With HSE06+D3(BJ), we obtain for LiAsCO [No. 63] an electron band mass of 0.77 m0.
Calculations on Be$_4$IrAl [No. 216] with MS-B86bl yield an electron band mass of 0.22 m0.
With DFT (PBEsol), we obtain for YLuO3 [R32] an electron band mass of 0.43 m0.
Calculations on AgBC$_4$P$_4$ [No. 215] with r2SCAN meta-GGA yield an electron band mass of 1.81 m0.
With HISS, we obtain for RbSnInCl$_6$ [No. 149] an electron band mass of 1.02 m0.
With r2SCAN+D3(BJ)-ATM, we obtain for Cd$_3$HgS$_2$Se$_2$ [No. 160] an electron band mass of 0.07 m0.
With HSE06 hybrid DFT, we obtain for In2Al3P4As [R3m] an electron band mass of 0.35 m0.
With DFT (PBEsol), we obtain for NaAgHgSiSeTe$_3$ [No. 1] an electron band mass of 0.11 m0.
With r2SCAN meta-GGA, we obtain for CsIn$_3$Br$_4$ [No. 65] (remark: doubtful) an electron band mass of 0.39 m0.
With r2SCAN meta-GGA, we obtain for LiSc$_2$TaO$_6$ [No. 14] an electron band mass of 1.67 m0.
With r2SCAN+SOC, we obtain for AuIrO$_2$ [No. 194] an electron band mass of 0.70 m0.
Calculations on HgMg$_3$S$_3$Te [No. 160] with HSE06 hybrid DFT yield an electron band mass of 0.18 m0.
Calculations on Rb2CaMgAs2 [P-4m2] with DFT (PBEsol) yield an electron band mass of 0.15 m0.
With AM05, we obtain for InGaSTe [No. 6] an electron band mass of 0.24 m0.
With r2SCAN+D3(BJ), we obtain for Al4AsSb3 [P3m1] an electron band mass of 0.15 m0.
Calculations on In$_6$P$_5$As [No. 21] with r2SCAN meta-GGA yield an electron band mass of 0.06 m0.
With DFT (PBEsol), we obtain for InAl$_2$P$_2$As [No. 44] an electron band mass of 0.33 m0.
With DFT (PBEsol), we obtain for CdMg$_3$O$_4$ [No. 65] an electron band mass of 0.27 m0.
With r2SCAN meta-GGA, we obtain for TiSiC$_2$ [No. 8] an electron band mass of 0.66 m0.
With r2SCAN meta-GGA, we obtain for Ga$_4$GeSb$_2$Te [No. 121] an electron band mass of 0.03 m0.
With r2SCAN meta-GGA, we obtain for distrontium titanate [No. 55] an electron band mass of 1.84 m0.
With DFT-LDA, we obtain for Zn4S2SeTe [I-4] an electron band mass of 0.12 m0.
With DFT (PBEsol), we obtain for BaSrWMoO$_8$ [No. 82] (remark: doubtful) an electron band mass of 2.60 m0.
Calculations on Mg$_2$CdHgS$_3$Se [No. 6] with DFT (PBEsol) yield an electron band mass of 0.16 m0.